{"compound": "gas-phase ion-pair formation e⁻ + AlBr3(py) → AlBr2(py)⁺ + Br⁻ + e⁻", "system": "py: pyridine", "method": "PBE0-D3(BJ)//ωB97X-D3(BJ)", "remark": "not checked against measurements", "thermochemical threshold energy at 0 K [eV]": 6.76}
{"compound": "the gas-phase dissociative electron attachment e⁻ + GaMe2(nBu) → GaMe(nBu) + CH3⁻", "method": "r2SCAN-D4//ωB97X-D3(BJ)", "remark": "not checked against measurements", "thermochemical threshold energy at 0 K [eV]": 3.11}
{"compound": "electron-impact cracking of FeOBr gas to FeO⁺ + Br + 2e⁻", "method": "r2SCAN-D4//ωB97X-D3(BJ)", "remark": "not checked against measurements", "thermochemical threshold energy at 0 K [eV]": 12.18}
{"compound": "the gas-phase ion-pair formation e⁻ + Ru(C4H6)(CO)2 → Ru(CO)2⁻ + 1,3-C4H6⁺ + e⁻", "system": "ligand: butadiene", "method": "ωB97M-V//ωB97X-D3(BJ)", "remark": "not checked against measurements", "thermochemical threshold energy at 0 K [eV]": 10.27}
{"compound": "dissociative attachment process e + WF2Cl2 → F⁻ + WFCl2 in the gas phase", "method": "r2SCAN-D4//ωB97X-D3(BJ)", "remark": "not checked against measurements", "thermochemical threshold energy at 0 K [eV]": 1.88}
{"compound": "gas-phase electron-impact dissociative ionization GaOI + e⁻ → O⁺ + GaI + 2e⁻", "method": "B2GP-PLYP-D3(BJ)//ωB97X-D3(BJ)", "remark": "not checked against measurements", "thermochemical threshold energy at 0 K [eV]": 16.96}
{"compound": "gas-phase dissociative ionization e⁻ + CH3C≡CH → CH2C≡CH⁺ + H + 2 e⁻", "system": "parent molecule: propyne", "method": "ωB97M-V//ωB97X-D3(BJ)", "thermochemical threshold energy at 0 K [eV]": 12.46}
{"compound": "gas-phase dissociative ionization e⁻ + GaH3(NCMe) → GaH2(NCMe) + H⁺ + 2 e⁻", "system": "NCMe: acetonitrile", "method": "CCSD(T)//ωB97X-D3(BJ)", "remark": "not checked against measurements", "thermochemical threshold energy at 0 K [eV]": 17.13}
{"compound": "gas-phase dissociative ionization e⁻ + InMe2(NSi2H6) → InMe(NSi2H6) + CH3⁺ + 2 e⁻", "method": "r2SCAN-D4//ωB97X-D3(BJ)", "remark": "not checked against measurements", "thermochemical threshold energy at 0 K [eV]": 12.55}
{"compound": "reaction FeI(CO)3(g) + e⁻ → FeI(CO)2(g) + CO⁺(g) + 2e⁻", "method": "ωB97M-V//ωB97X-D3(BJ)", "remark": "not checked against measurements; a ground state's spin is unsure", "thermochemical threshold energy at 0 K [eV]": 14.81}
{"compound": "the gas-phase dissociative electron attachment e⁻ + TiOCl → TiO + Cl⁻", "method": "CCSD(T)//ωB97X-D3(BJ)", "remark": "not checked against measurements; some of this molecule's thresholds have a large triples correction", "thermochemical threshold energy at 0 K [eV]": 1.11}
{"compound": "EI fragmentation pathway MgCl + e⁻ → Mg⁺ + Cl + 2e⁻ (gas phase)", "method": "PBE0-D3(BJ)//ωB97X-D3(BJ)", "remark": "not checked against measurements", "thermochemical threshold energy at 0 K [eV]": 10.87}